Simulation summary

| Crystal | System | Functional | Remark | Result |
|---|---|---|---|---|
| unsupported (101) nanosheet comprising 6 cationic layers of t-ZrO$_2$ (P42/nmc) | indices referred to a 3.6 × 3.6 × 5.2 Å cell, clean surfaces, 2 Gd substituting for Zr and 1 O vacancy per 45 Å² surface cell, dopants in the top cation layer | one-shot HSE06 on r²SCAN+rVV10 orbitals and geometries | not checked against measurements; the k-mesh can miss a band edge; 4f levels left out | ionisation energy (face near the dopants) 7.61 eV; ionisation energy (far face) 7.74 eV; electron affinity (face near the dopants) 2.27 eV; electron affinity (far face) 2.40 eV; theoretical band gap (counting any surface states) 5.3 eV |
| free-standing (010) slab of polar orthorhombic (Pca21) Hf$_{0.5}$Zr$_{0.5}$O$_2$ with 6 cation layers | P ∥ c, alternating Hf/Zr planes, 2 HF(ads)/27 Å² on each face | r²SCAN+rVV10 | not checked against measurements; sensitive to the arrangement of H; the k-mesh can miss a band edge | ionisation energy (mean of both faces) 7.99 eV; electron affinity (mean of both faces) 3.37 eV; theoretical band gap (counting any surface states) 4.6 eV |
| freestanding (001)-oriented monoclinic HfO$_2$ (P21/c) thin film with a thickness of 6 cation layers | 2×1 cell, bare, doped with 1 Al for Hf and 1 interstitial H per 53 Å² cell, dopants in the outermost cation layer | one-shot HSE06 on r²SCAN+rVV10 orbitals and geometries | not checked against measurements; the k-mesh can miss a band edge | ionisation energy (face near the dopants) 8.11 eV; ionisation energy (far face) 8.17 eV; electron affinity (face near the dopants) 2.71 eV; electron affinity (far face) 2.78 eV; theoretical band gap (counting any surface states) 5.4 eV |
| 2-cation-layer free-standing (0001) slab of hexagonal wurtzite AlN (P63mc) | 2×2 slab, F⁻ on the positive side and H⁺ on the negative side, each at a coverage of 3 per 33 Å² | HSE06 on r²SCAN+rVV10 geometries | not checked against measurements; sensitive to the arrangement of H; the k-mesh can miss a band edge | ionisation energy (polarization's positive face) 9.38 eV; ionisation energy (polarization's negative face) 4.80 eV; electron affinity (polarization's positive face) 5.42 eV; electron affinity (polarization's negative face) 0.85 eV; theoretical band gap (counting any surface states) 4.0 eV |
| a free-standing (11-20) film of 4 cation layers cut from α (corundum, R-3c) Al2O3 | indexed on a 4.8 × 4.8 × 13.0 Å cell, bare | one-shot HSE06 on r²SCAN+rVV10 orbitals and geometries | not checked against measurements; the k-mesh can miss a band edge | ionisation energy (mean of both faces) 8.09 eV; electron affinity (mean of both faces) 3.11 eV; theoretical band gap (counting any surface states) 5.0 eV |
| freestanding (111)-oriented monoclinic HfO$_2$ (P21/c) thin film with a thickness of 5 cation layers | surface loading of 5 H$_2$O for every 49 Å² of each face | r²SCAN+rVV10 | the same calculation in HSE06 missed its lab check; some molecules are loosely bound and turn easily; sensitive to the arrangement of H; the k-mesh can miss a band edge | ionisation energy (from the bulk band edge, mean of both faces) 5.36 eV |
| unsupported (101) nanosheet comprising 5 cationic layers of t-ZrO$_2$ (P42/nmc) | top and bottom surfaces each with 4 HF added per 45 Å², Miller indices of the 3.6 × 3.6 × 5.2 Å cell | one-shot HSE06 on r²SCAN+rVV10 orbitals and geometries | this method missed its lab check; sensitive to the arrangement of H; the k-mesh can miss a band edge | ionisation energy (from the bulk band edge, mean of both faces) 8.12 eV |
| 10-cation-layer free-standing (11$\bar{2}$0) slab of hexagonal wurtzite ZnO (P63mc) | clean surface | one-shot HSE06 on r²SCAN+rVV10 orbitals and geometries | this method missed its lab check; the k-mesh can miss a band edge | ionisation energy (from the bulk band edge, mean of both faces) 7.31 eV |
| 10-cation-layer free-standing (11$\bar{2}$0) slab of hexagonal wurtzite GaN (P63mc) | surface loading of 1 HF for every 29 Å² of each face | r²SCAN+rVV10 | the same calculation in HSE06 missed its lab check; sensitive to the arrangement of H; the k-mesh can miss a band edge | ionisation energy (from the bulk band edge, mean of both faces) 7.01 eV |
| (100)-cut slab of alpha-PbO$_2$-type SnO$_2$ (Pbcn) with 10 cationic layers and vacuum on both sides | Miller indices referred to a 4.7 × 5.7 × 5.2 Å cell, clean surface | one-shot HSE06 on r²SCAN+rVV10 orbitals and geometries | this method missed its lab check; the k-mesh can miss a band edge | ionisation energy (from the bulk band edge, mean of both faces) 9.74 eV |
| free-standing rutile (P42/mnm) GeO$_2$(110) slab with 4 cation layers | 2×1 in-plane cell, uptake of 5 H$_2$O per face per 36 Å² | r²SCAN+rVV10 | the same calculation in HSE06 missed its lab check; some molecules are loosely bound and turn easily; sensitive to the arrangement of H; the k-mesh can miss a band edge | ionisation energy (from the bulk band edge, mean of both faces) 5.54 eV |